Computed values

Formula; Symmetry; Case; experiment; Functional; Remark; Result
Ag1 Te1; P6_3mc, No. 186; -; -; MACE-MPA-0 (machine-learned potential); -; formation enthalpy 0.04 eV atom⁻¹
Hf1 Nb2 O8 Zr1; Pmm2, No. 25; -; -; PET-OMat-S (machine-learned potential); without LO-TO splitting; highest-frequency Γ mode without LO–TO splitting 648 cm^-1
Nb1 O6 Sn2 Ti1; P4/mmm, No. 123; -; -; GGA-PBE; -; atomic volume 12.9 Å3/atom
anatase-type stannic oxide; -; (001) plane strained biaxially by +2.4%, remaining dimensions unchanged; unstrained SnO2 (P42/mnm): static permittivity = 9 (ceramic); r2SCAN meta-GGA; -; static dielectric constant κ 9.7
Ba1 Bi1 Na1 O6 Ti1; F-43m, No. 216; -; -; DFT-LDA; -; atomic volume 12.8 Å3/atom
Pb2 S1 Se1; R-3m, No. 166; -; -; GGA-PBE; -; atomic volume 28.5 Å3/atom
Ga1 In1 Se2; P3m1, No. 156; -; -; HSE06@PBE; -; calculated smallest direct gap 1.149 eV
Cd6S3Se2Te; P4/mmm; at 2 GPa; -; GGA-PBE; -; calculated energy band gap 0.00 eV